DFT results

| Compound | System | Functional | Remark | log10 of the reverse rate constant in s⁻¹ at 300 °C, per site at unit coverages |
|---|---|---|---|---|
| reaction Ru(chd)(CO)2* → Ru(chd)(CO)* + CO* on Ru(0001) | chd: 1,3-cyclohexadiene | harmonic transition-state theory on r²SCAN+rVV10//rev-vdW-DF2 | the same calculation in rev-vdW-DF2 missed its lab check on barriers; an adsorbate's ring lies on the surface, and has nearly left its metal | 6.7 |